DFT results

amorphous SiO2 bearing 4.1 OH groups per square nanometer, C atom (in C5H9N2, which has no bond to the surface; bonded to H and 2 N) of reacted 1,3-dimethylimidazol-2-ylidene (turned into C5H9N2 (with H from the slab, with no bond to the surface)), coverage 0.69 per nm² by r2SCAN ΔSCF on r2SCAN+rVV10 geometries (remark: not checked against measurements; one small patch, and a learned potential made the glass; the surface is metastable, as it has a lower form; other products may be lower) -> core-level C 1s binding-energy shift (relative to C bonded to 2 N in gaseous IMe) 2.99 eV, initial-state part of the C 1s shift (relative to C bonded to 2 N in gaseous IMe) 3.57 eV, final-state (screening) part of the C 1s shift (relative to C bonded to 2 N in gaseous IMe) -0.58 eV
H/Ru(0001) (1 ML, fcc hollow), C atom (bonded to 2 N, and to Ru of the surface) of intact adsorbed 1,3-dimethylimidazol-2-ylidene, coverage 0.99 per nm² by RPBE ΔSCF on r2SCAN+rVV10 geometries (remark: not checked against measurements; at best metastable, as a reacted form is lower) -> core-level C 1s binding-energy shift (relative to C bonded to 2 N in gaseous IMe, after adding the adsorbate-free surface's work function) 0.83 eV